First-principles data

DFT (PBEsol) run on Ir [Fm-3m], adsorbed atomic C on the (111) surface, unreconstructed, with the B step (close-packed, with a triangular microfacet), on the vicinal (332) surface with terraces 12.5 Å wide, one C per 8.1 Å of step, with C at the step, bonded to 1 Ir of the step's edge finished: vertical distance above the unrelaxed step edge = 1.52 Å, lateral distance from the unrelaxed step edge (positive towards the lower terrace) = 0.85 Å, closest C-Ir contact = 1.72 Å
DFT (PBEsol) run on TiN [Fm-3m], adsorbed atomic Cu on the (100) surface, unreconstructed, with the step along [010], on the vicinal (501) surface with terraces 10.5 Å wide, one Cu per 8.4 Å of step, with Cu at the step, bonded to 1 N of the terrace, 1 Ti of the step's edge and 1 Ti of the terrace finished: vertical distance above the unrelaxed step edge = 2.09 Å, lateral distance from the unrelaxed step edge (positive towards the lower terrace) = -1.82 Å, closest Cu-N contact = 2.21 Å
DFT (PBEsol) run on AlRu [Pm-3m], N adatom on the (110) surface, unreconstructed vicinal (5 4 -1) surface, steps along [1-11], 10.9 Å terraces, one N per 10.3 Å of step, N at the step bonded to 1 terrace, 1 step-edge and 1 step-foot Ru and 1 step-foot Al finished: vertical distance above the unrelaxed step edge = -0.89 Å, lateral distance from the unrelaxed step edge (positive towards the lower terrace) = 1.94 Å, closest N-Ru contact = 1.95 Å
DFT (PBEsol) run on Co [Fm-3m], Cl adatom on the (111) surface, surface: vicinal (332) (unreconstructed), step: B (close-packed, triangular microfacet), terrace width: 11.3 Å, coverage: 1 Cl/7.3 Å of step, site: hcp at step, coordination: 1 Co_edge + 2 Co_terrace finished: vertical distance above the unrelaxed step edge = 1.76 Å, lateral distance from the unrelaxed step edge (positive towards the lower terrace) = -1.28 Å, closest Cl-Co contact = 2.26 Å
DFT (PBEsol) run on Cu [Fm-3m], solute Sb on the (111) surface, unreconstructed, with the A step (close-packed, with a square microfacet), on the vicinal (557) surface with terraces 12.4 Å wide, one Sb per 7.6 Å of step, with Sb in place of a top-layer Cu atom at the step's foot finished: vertical distance above the unrelaxed step edge = -1.46 Å, lateral distance from the unrelaxed step edge (positive towards the lower terrace) = 1.66 Å, closest Sb-Cu contact = 2.50 Å
DFT (PBEsol) run on Mo [Im-3m], palladium as a solute on the (110) face, Pd incorporated in the step-edge row by replacing one Mo, Pd–Pd spacing 8.1 Å along the step, steps running along [1-11] between 11.5 Å terraces on non-reconstructed vicinal (5 4 -1) finished: vertical distance above the unrelaxed step edge = -0.12 Å, lateral distance from the unrelaxed step edge (positive towards the lower terrace) = -0.08 Å, closest Pd-Mo contact = 2.61 Å